Simulation summary

Crystal & Symmetry & System & Method & Remark & Result \\
\hline
hexagonal TiZrN$_{2}$ & P$\bar{6}$m2, no. 187 & under biaxial strain of -1.5% in the (0001) plane & DFT-PBEsol & - & N(E) within ~0.2 eV of E$_{F}$ 0.293 states/eV per atom; average Fermi velocity 4.364 10⁵ m/s; energy relative to the unstrained structure 9.486 meV/atom; mean biaxial stress (tension positive) -9.337 GPa \\
GeSe$_{2}$ & - & sheet, biaxially strained in plane by +1.6% & DFT-PBE & - & N(E) within ~0.2 eV of E$_{F}$ 0.248 states/eV per atom \\
trigonal ZrHf$_{2}$CN$_{2}$ & P$\bar{3}$m1, no. 164 & - & DFT (LDA) & - & N(E) within ~0.2 eV of E$_{F}$ 0.281 states/eV per atom \\
L12 Ni$_{3}$Ge & Pm$\bar{3}$m, no. 221 & - & DFT-PBE & doubtful & N(E) within ~0.2 eV of E$_{F}$ 0.498 states/eV per atom \\
dhcp Cu & - & - & DFT-PBEsol & - & N(E) within ~0.2 eV of E$_{F}$ 0.307 states/eV per atom; average Fermi velocity 9.797 10⁵ m/s \\
tetragonal SnCdS$_{2}$ & P4/nmm, no. 129 & - & DFT-PBE & - & N(E) within ~0.2 eV of E$_{F}$ 0.206 states/eV per atom \\
monoclinic In$_{2}$S$_{2}$Se & Cc, no. 9 & - & DFT-PBEsol & doubtful & N(E) within ~0.2 eV of E$_{F}$ 0.009 states/eV per atom \\
tetragonal InBSb$_{2}$ & P$\bar{4}$m2, no. 115 & - & DFT-r2SCAN & - & N(E) within ~0.2 eV of E$_{F}$ 0.073 states/eV per atom \\
orthorhombic SnGe$_{9}$ & Imm2, no. 44 & [100] axis strained uniaxially by +1.5% & DFT (LDA) & - & N(E) within ~0.2 eV of E$_{F}$ 0.030 states/eV per atom \\
rhombohedral WBi$_{2}$Te$_{6}$ & R$\bar{3}$, no. 148 & pressure: 1.5 GPa & LAK & - & N(E) within ~0.2 eV of E$_{F}$ 0.479 states/eV per atom \\
orthorhombic Mo$_{2}$Nb & Fmmm, no. 69 & - & DFT-PBE & - & N(E) within ~0.2 eV of E$_{F}$ 0.538 states/eV per atom; average Fermi velocity 7.781 10⁵ m/s \\
Hf4ZnSn & C2/m & (001) biaxial strain, ε = +1.5% & DFT-PBEsol & - & N(E) within ~0.2 eV of E$_{F}$ 0.451 states/eV per atom; energy relative to the unstrained structure 4.341 meV/atom; mean biaxial stress (tension positive) 2.520 GPa \\
CdSnP2 & P3m1 & - & WC & - & N(E) within ~0.2 eV of E$_{F}$ 0.164 states/eV per atom; average Fermi velocity 2.965 10⁵ m/s \\
Au3CuIn2 & P-6m2 & at 12 GPa & WC & - & N(E) within ~0.2 eV of E$_{F}$ 0.186 states/eV per atom \\
TiSiCSn & Pmn21 & - & DFT-r2SCAN & - & N(E) within ~0.2 eV of E$_{F}$ 0.530 states/eV per atom \\
bcc Ag & - & - & DFT-PBE & - & N(E) within ~0.2 eV of E$_{F}$ 0.268 states/eV per atom; average Fermi velocity 14.15 10⁵ m/s \\
orthorhombic MoWN$_{2}$ & Pmm2, no. 25 & [100] axis strained uniaxially by +1.5% & r2SCAN+SOC & - & N(E) within ~0.2 eV of E$_{F}$ 0.528 states/eV per atom; average Fermi velocity 5.270 10⁵ m/s \\
ZrTiSi4 & F222 & -1.6% biaxial strain in the (010) plane & DFT-PBE & - & N(E) within ~0.2 eV of E$_{F}$ 0.350 states/eV per atom; energy relative to the unstrained structure 10.35 meV/atom; mean biaxial stress (tension positive) -6.913 GPa \\
hexagonal TaScN$_{2}$ & P6$_{3}$/mmc, no. 194 & - & rev-vdW-DF2 & - & N(E) within ~0.2 eV of E$_{F}$ 0.016 states/eV per atom \\
HfNb3Si4 & Pmm2 & - & PW91 & - & N(E) within ~0.2 eV of E$_{F}$ 0.483 states/eV per atom \\
trigonal CoMnTe$_{2}$ & P$\bar{3}$m1, no. 164 & - & DFT-PBEsol & doubtful: it relaxed to a cell whose proportions differ from the given one's by over 8% & N(E) within ~0.2 eV of E$_{F}$ 0.794 states/eV per atom; average Fermi velocity 3.298 10⁵ m/s; degree of spin polarisation around E$_{F}$ -12.32 %; largest single-site spin moment (m$_{max}$) 3.268 Bohr magnetons \\
hexagonal CuTi & P$\bar{6}$m2, no. 187 & - & RPBE & - & N(E) within ~0.2 eV of E$_{F}$ 1.246 states/eV per atom; average Fermi velocity 2.618 10⁵ m/s \\
cubic LaAg$_{2}$Mg & Fm$\bar{3}$m, no. 225 & - & DFT-r2SCAN & - & N(E) within ~0.2 eV of E$_{F}$ 0.902 states/eV per atom; average Fermi velocity 4.205 10⁵ m/s \\
tetragonal AlBiLa$_{2}$O$_{6}$ & P4/mmm, no. 123 & - & DFT-PBEsol & - & N(E) within ~0.2 eV of E$_{F}$ 0.206 states/eV per atom \\
orthorhombic NiPd$_{2}$Rh & Pmm2, no. 25 & - & DFT (LDA) & - & N(E) within ~0.2 eV of E$_{F}$ 1.920 states/eV per atom; average Fermi velocity 2.088 10⁵ m/s; degree of spin polarisation around E$_{F}$ -8.04 %; largest single-site spin moment (m$_{max}$) 0.456 Bohr magnetons \\
monoclinic WTiZrSi$_{6}$ & P2, no. 3 & - & DFT (LDA) & - & N(E) within ~0.2 eV of E$_{F}$ 0.258 states/eV per atom \\
L10-ordered GaMn & - & pressure: 3 GPa & AM05 & - & N(E) within ~0.2 eV of E$_{F}$ 0.492 states/eV per atom; average Fermi velocity 5.006 10⁵ m/s; degree of spin polarisation around E$_{F}$ -29.38 %; largest single-site spin moment (m$_{max}$) 2.483 Bohr magnetons \\
AlB2-type YB$_{2}$ & - & - & DFT-r2SCAN & - & N(E) within ~0.2 eV of E$_{F}$ 0.286 states/eV per atom; average Fermi velocity 6.507 10⁵ m/s \\
hexagonal Al$_{3}$Hf$_{2}$Sc$_{2}$ & P6/mmm, no. 191 & - & WC & - & N(E) within ~0.2 eV of E$_{F}$ 0.831 states/eV per atom \\
tetragonal NbTiSr$_{2}$O$_{6}$ & P4/mmm, no. 123 & pressure: 2 GPa & DFT-PBEsol & - & N(E) within ~0.2 eV of E$_{F}$ 0.195 states/eV per atom \\
tetragonal GeZn$_{3}$O$_{4}$ & P4/mmm, no. 123 & lattice fixed to that of CdZn$_{3}$O$_{4}$ & DFT-PBE & - & N(E) within ~0.2 eV of E$_{F}$ 0.063 states/eV per atom \\
orthorhombic Sn$_{2}$CuAg$_{5}$ & Pmm2, no. 25 & - & DFT (LDA) & - & N(E) within ~0.2 eV of E$_{F}$ 0.293 states/eV per atom \\